Simulation summary

1. GaNiTa (F-43m, cubic), +1% biaxial strain in the (001) plane: DFT-PBEsol volume 15.4 Å³ per atom
2. ordered FrAuSe0.5S0.5 (Amm2, orthorhombic): DFT-HSE06 (remark: doubtful: it includes the strain energy of another functional's geometry) energy of mixing from FrAuSe and FrAuS in the Cmcm structure 1.850 meV/atom
3. LiMgPt2Sc2 (P-1, triclinic): PET-MAD-S 1.6 (machine-learned potential) volume 17.7 Å³ per atom
4. H6KNaRbRh (P3m1, trigonal): DFT-r2SCAN volume 17.1 Å³ per atom
5. AgCa2NRh (P4/mmm, tetragonal): PET-OMat-S (machine-learned potential) energy of formation -0.59 eV per atom
6. As2Ba2Sr (P-3m1, trigonal): PET-MAD-S 1.6 (machine-learned potential) (remark: without LO-TO splitting) top optical phonon 151 cm⁻¹
7. AgBa2 (I4/mmm, tetragonal): DFT-PBEsol elastic constant C13 9.30 GPa, elastic constant C33 26.92 GPa, elastic constant C44 9.31 GPa, Poisson's ratio (Hill average) 0.252, longitudinal speed of sound in a polycrystal 2.435 km/s, transverse speed of sound in a polycrystal 1.403 km/s
8. Ta3VW2 (P4/mmm, tetragonal): SevenNet-l3i5 (machine-learned potential) volume 16.6 Å³ per atom
9. Ba3O4Pt (I4/mmm, tetragonal): DFT-PBEsol lowest optical phonon at the zone centre (negative if imaginary) 12.17 cm⁻¹, mean electronic relative permittivity 5.668, long-wavelength refractive index (mean over directions) 2.381, birefringence (extraordinary less ordinary index) -0.239
10. Ag3Pd2 (C2/m, monoclinic): rVV10 (remark: doubtful: it includes the strain energy of another functional's geometry) energy of formation -0.05 eV per atom
11. Cd2MgO6W (R3, rhombohedral), at 7.5 GPa: DFT-r2SCAN lowest optical phonon at the zone centre (negative if imaginary) 28.53 cm⁻¹, mean electronic relative permittivity 4.954, long-wavelength refractive index (mean over directions) 2.226, birefringence (extraordinary less ordinary index) -0.033
12. Au2CuNiSn2 (Immm, orthorhombic), +1.5% uniaxial strain along [001]: PET-OMat-S (machine-learned potential) volume 18.3 Å³ per atom